DFT results

According to PBEsol ΔSCF on r²SCAN+rVV10 geometries, an I atom (in H2ISi; bonded to Si) of reacted SiH2I2 (split into FH2ISi (with F from the slab, with no bond to the surface) and I (on Ti)) on fluorinated anatase TiO2(101), with 5.2 terminal F and 5.2 bridging F per nm² (coverage 0.86 × 10¹⁴ cm⁻²) (remark: not checked against measurements; other products may be lower) has a core-level I 3d5/2 binding-energy shift (relative to I bonded to Si in gaseous SiH2I2) of -0.55 eV.